Computed values

Q: What does DFT-PBE give for L12 Pd$_3$Pt (Pm-3m, #221)?
A: The volume is 15 Å³ per atom.